{"compound": "a-InGaZnO4", "system": "In atom (bonded to 5 O at 2.03 to 2.24 Å), defect-free, quenched sample 3", "method": "LAK on r²SCAN geometries", "remark": "such values missed their lab check, which had only other elements; a learned potential made the glass", "QCC C_Q for In-115 [MHz]": -277}